{"formula": "3C-silicon carbide", "sg": "F-43m", "xc": "r²SCAN", "ΔE relative to P3m1 [meV/atom]": -0.08}
{"formula": "wurtzite zinc sulfide", "xc": "GGA-PBE", "remark": "doubtful: it includes the strain energy of another functional's geometry", "ΔE relative to P3m1 [meV/atom]": 2.17}